First-principles data

tetragonal Ru2SrGe2 (I4/mmm) by PBEsol -> ρ(300 K) for 8 nm × 8 nm wire 48.5 uOhm cm
tetragonal BaLi2Ge2 (I4/mmm) by r²SCAN+rVV10 -> calculated band-gap energy 0.00 eV
orthorhombic Rb2SiP2 (Ibam) by r2SCAN -> high-frequency relative permittivity 4.98
LiOsAl2 (P4/mmm) by PBEsol -> E_f -0.34 eV per atom
WP2 (Cmc21) by linear response in PBEsol -> electron-phonon coupling constant λ 0.20
monoclinic ordered TaSe1.5S1.5 (P21/m) by HSE06 with spin-orbit coupling -> HSE06 band gap including spin–orbit coupling 0.00 eV, E_inv (HSE06, negative for inverted bands) -0.22 eV, topological energy gap from the HSE06 hybrid functional 0.00 eV
tetragonal BaLi2SiS4 (I-42m) by LDA -> absorption length at 30.4 nm (TDDFT) 158.1 nm, absorption length at 58.4 nm (TDDFT) 13.9 nm, TD-DFT reflectivity R at λ = 30.4 nm 0.27 %, TD-DFT reflectivity R at λ = 58.4 nm 8.5 %, α⁻¹(30.4 nm)/α⁻¹(58.4 nm) 11.4
orthorhombic NiYSi3 (Cmmm) by r2SCAN -> spectral bandwidth of optical hyperbolicity 0.00 eV, metric chroma (C*) 0.00, lightness L* 77, CIELAB red–green component 0.00, CIELAB b* 0.00, minimum plasma frequency over polarization directions 2.59 eV